Simulation summary

SnSi7Ge8 (I-4m2), neutral H interstitial, 32-atom cell, from the pure elements
functional: r2SCAN+D3(BJ)
remark: doubtful: it includes the strain energy of another functional's geometry
formation enthalpy: 1.54 eV

Ag9Ga2Sn (P-3m1)
functional: PET-MAD-S 1.6 (machine-learned potential)
aggregate shear-wave velocity VS: 1.329 km s⁻¹
Debye temperature from elastic wave velocities: 171.6 K

ordered Ga0.5Al0.5N (Cm, No. 8)
functional: PET-OMAD-S (machine-learned potential)
mean atomic volume: 10.9 Å3/atom

ordered TaSnS3Te0.5Se0.5 (P3m1, No. 156)
functional: rVV10
ΔEf: -0.62 eV per atom